DFT results

A neutral S atom on N's site in clean InN(0001) with a 2×2 In-adatom reconstruction (1.30 nm² slab cell) was studied in r2SCAN+rVV10 (remark: this method missed its lab check; the polar slab has an unscreened field), where its segregation energy from the sixth atomic layer to the second atomic layer, negative if favourable equals -1.15 eV and its segregation energy from layer 6 to layer 4, negative if favorable equals -0.30 eV.